First-principles data

* gaseous Te(OiPr)2⁺, doublet, cation of: diisopropoxotellurium: ωB97X-D3(BJ) min. Te-O distance (centre to ligand) 1.857 Å, maximum centre-to-ligand Te–O distance 1.877 Å, ∠O–Te–O 97 °